DFT results

We ran r²SCAN with spin–orbit coupling on holes in NaCuZrS3 in Cmcm (remark: The undoped crystal's own electrons and holes change the coefficient by 10 μV/K or more up to 10¹⁸ per cm³ at 600 K and up to 10¹⁹ at 900 K, and the second set's often at heavier doping and lower temperature too. Those values hang on the gap, and on giving electrons and holes the same relaxation time. r2SCAN usually makes a gap too narrow. HSE06 gives these bands a gap of 1.40 eV) and found that its Seebeck coefficient at 300 K and a carrier concentration of 1e+18 cm⁻³ is 546 uV/K, its Seebeck coefficient at 300 K and a carrier concentration of 1e+19 cm⁻³ is 348 uV/K, its Seebeck coefficient at 300 K and a carrier concentration of 1e+20 cm⁻³ is 155 uV/K and its Seebeck coefficient at 300 K and a carrier concentration of 1e+21 cm⁻³ is 33 uV/K.